Computed values

transition-state theory on r2SCAN+rVV10 gives the reaction O-H* + MoO2Br2 → O-MoOBr2(OH)* on a-SiO$_2$ with an OH site density of 4.1 sites/nm² (in-plane cell area 1.45 nm², pressure of the gas 10 Pa) (remark: this method missed its lab check on sticking probabilities; one patch of a glass that a learned potential made; the product can fall back, so it assumes a further step that takes 1 s; the slab has a lower form; with estimated vibrations) a log10 of the net rate per site in s⁻¹, ignoring competing reactions (150 °C) of -9.4, a log10 of the net rate per site in s⁻¹, ignoring competing reactions (250 °C) of -10.4, a log10 of the net rate per site in s⁻¹, ignoring competing reactions (350 °C) of -11.0 and a log10 of the net rate per site in s⁻¹, ignoring competing reactions (450 °C) of -11.5.
transition-state theory on rev-vdW-DF2//r2SCAN+rVV10 predicts that the reaction [S]* + Hf(NMe2)4 → NMe2* + [S]Hf(NMe2)3* (Hf(NMe2)4 = tetrakis(dimethylamido)hafnium) at a full inhibitor layer of benzenethiol (bound by PhSH → C6H5* + S* + ½ H2; 2.0 per nm²) on W (110), bare (in-plane cell area 1.48 nm², pressure of the gas 10 Pa) (remark: not checked against measurements; an unconfirmed saddle; the product can fall back, so it assumes a further step that takes 1 s; with estimated vibrations) has a log10 of the net rate per site in s⁻¹, ignoring competing reactions (150 °C) of -17.4, a log10 of the net rate per site in s⁻¹, ignoring competing reactions (250 °C) of -17.0 and a log10 of the net rate per site in s⁻¹, ignoring competing reactions (350 °C) of -17.4.